When La3YSc2O9 [P3m1] is calculated with DFT-PBEsol, the energy of formation is -3.46 eV per atom.

We ran PET-OMat-S (machine-learned potential) on K3TaSeTe3 [R3m] and found that its energy of formation is -0.88 eV per atom.

When SrEuHg4Sn4 [P4mm] is calculated with DFT-PBEsol, the energy of formation is -0.36 eV per atom.

When InPd2SnBi [C2/m] is calculated with DFT-PBEsol, the energy of formation is -0.37 eV per atom.

When Ti3Cu5 [Cmmm] is calculated with MACE-MPA-0 (machine-learned potential), the energy of formation is -0.02 eV per atom.

We ran DFT (r2SCAN) on Ti5TaFe6 [Immm] (remark: doubtful: it includes the strain energy of another functional's geometry) and found that its energy of formation is -0.19 eV per atom.

When Bi3SbTe3 [P2_1/m] is calculated with DFT-PBEsol, the energy of formation is -0.09 eV per atom.

We ran DFT (r2SCAN) on Ti3Ru2Ir [I4/mmm] (I4/mmm order with 67% unlike pairs) and found that its energy of formation is -0.88 eV per atom.

When FePt2Pd [Pmmm] is calculated with DFT-PBEsol, the energy of formation is -0.15 eV per atom.

We ran AM05 on Zr2Au4Ga3 [C2/m] (remark: doubtful: it includes the strain energy of another functional's geometry) and found that its energy of formation is -0.41 eV per atom.

We ran DFT-PBEsol on NiAuAgSn2 [P3m1] and found that its energy of formation is -0.04 eV per atom.

When In7Zn5 [Pmm2] is calculated with hybrid DFT (HSE06) (remark: doubtful: it includes the strain energy of another functional's geometry), the energy of formation is 0.09 eV per atom.